DFT results

We ran r²SCAN+rVV10 on a substrate-free ZrO2 film 2 cation layers thick, cut parallel to the (001) plane of the monoclinic P21/c crystal (2 H2O adsorbed on each surface per 27 Å² cell) (remark: not checked against measurements) and found that its mean surface M–(μ_2-O) bond distance is 2.04 Å, its average q_Bader of surface O bound to 2 cations is -1.28 e, its mean surface M–(μ_3-O) bond distance is 2.12 Å, its average q_Bader of surface O bound to 3 cations is -1.31 e, its mean surface M–(μ_4-O) bond distance is 2.20 Å and its average q_Bader of surface O bound to 4 cations is -1.35 e. When an O atom (in O4Ru; bonded to Ru, and to 2 Si of the surface; O-Ru 2.26 Å, O-surface Si 1.65 to 1.72 Å; one of 2 alike) of reacted RuO4 (split into Ru (on Si) and 4 × O (on Si)) on Si(100)-(2×1), with one Cl on each dimer atom (coverage 0.85 per nm²) is calculated with HSE06 ΔSCF on r²SCAN+rVV10 geometries (remark: its lab check passed, but had no case like this; other products may be lower; less sure, as electrons probably drifted into a level that the hole pulls down), the O 1s core ionization energy (relative to the vacuum level of the surface with no adsorbate, calibrated using one experimental peak) is 537.35 eV. When gaseous acac (name: the neutral radical of the acetylacetonato ligand) is calculated with ωB97M-V//ωB97X-D3(BJ), the energy of the optimised, rearranged cation relative to the vertically ionised molecule is -1.51 eV and the ΔE_relax (anion, neutral geometry → anion geometry) is -0.27 eV. We ran r²SCAN+rVV10//rev-vdW-DF2 on Ti(N(CH3)2)2 adsorbed on Si/Ti-terminated Ti5Si3(0001) (remark: the same calculation in rev-vdW-DF2 missed its lab check; run without spin, with rev-vdW-DF2's change with spin added; the program warned about an electronic state) and found that its ΔEf [Ti(s), CH4(g), NH3(g), H2(g) reference] is 0.77 eV.